{"compound": "Zn8TeSe7", "space_group": "No. 216", "system": "antisite tellurium on the selenium sublattice, site 4b at 0.5 0.5 0.5, in the growth that favours it most", "method": "r2SCAN with HSE06 band edges", "defect formation energy of the 0 charge state for EF at the valence band edge [eV]": 0.08}
{"compound": "BaSi7N10", "space_group": "No. 7", "system": "vacancy on the nitrogen sublattice, site 2a at 0.22 0.16 0.34, in the growth that favours it most", "method": "r2SCAN with HSE06 band edges", "remark": "further charges may be stable", "defect formation energy of the +3 charge state for EF at the valence band edge [eV]": -1.53, "defect formation energy of the +2 charge state for EF at the valence band edge [eV]": -1.02, "defect formation energy of the +1 charge state for EF at the valence band edge [eV]": -0.51, "defect formation energy of the 0 charge state for EF at the valence band edge [eV]": 2.67, "defect formation energy of the -1 charge state for EF at the valence band edge [eV]": 6.51, "defect formation energy of the -2 charge state for EF at the valence band edge [eV]": 11.36}
{"compound": "Ru-Ga compound RuGa2", "space_group": "No. 70", "system": "vacancy on the gallium sublattice", "method": "DD-RSH-CAM", "charge-state transition level (1−/0) referenced to the VBM [eV]": 0.00, "charge-state transition level (1−/0) under the CBM [eV]": 0.32, "charge-state transition level (2−/1−) referenced to the VBM [eV]": 0.00, "charge-state transition level (2−/1−) under the CBM [eV]": 0.32, "charge-state transition level (3−/2−) referenced to the VBM [eV]": 0.00, "charge-state transition level (3−/2−) under the CBM [eV]": 0.32}
{"compound": "HgCd2Te3", "space_group": "Cmc21", "system": "Te vacancy, site 4a at 0 0.17 0.37, in the growth that favours it most", "method": "r2SCAN+rVV10 with HSE06 band edges", "defect formation energy of the +2 charge state for EF at the valence band edge [eV]": 0.81, "defect formation energy of the 0 charge state for EF at the valence band edge [eV]": 1.47, "defect formation energy of the -1 charge state for EF at the valence band edge [eV]": 2.83, "defect formation energy of the -2 charge state for EF at the valence band edge [eV]": 3.41}
{"compound": "tetragonal Sr2ZnMoO6", "system": "lithium at the strontium position", "method": "DD-RSH-CAM", "charge-state transition level (1−/1+) referenced to the VBM [eV]": 2.03, "charge-state transition level (1−/1+) under the CBM [eV]": 2.67}
{"compound": "LaPS", "space_group": "Pnma", "system": "Br on S's site, site 4c at 0.01 0.25 0.31", "method": "HSE06 hybrid DFT", "charge-state transition level (0/1+) referenced to the VBM [eV]": 0.72, "charge-state transition level (0/1+) under the CBM [eV]": 0.02}
{"compound": "Gd3CuO6", "space_group": "P-1", "system": "(01-1) surface, ending in half a plane of CuO2 over GdO", "method": "r2SCAN meta-GGA", "ESS − EV (filled surface states) [eV]": 0.18, "direction-averaged surface stress (tensile positive) [N/m]": -0.3}
{"compound": "La-Pd-In-Ga compound La2Pd4InGa", "space_group": "No. 164", "system": "(0001) slab, outermost layer a half layer of Pd, subsurface In and, on the other side, outermost layer a half layer of Pd, subsurface La, Pd and Ga", "method": "r2SCAN meta-GGA", "average surface energy of the two slab faces [J/m²]": 1.13, "mean tensile surface stress averaged over in-plane directions [N/m]": 1.2}